Simulation summary

Compound; Symmetry; Case; Method; Remark; Ionization potential [eV]
In2Ga4Se3S3; Cm; sheet, 1 layer; r2SCAN+D3(BJ); doubtful; 6.29
LaSO(110); Cmce; 8.1 Å thick layer; DFT (PBE); -; 3.79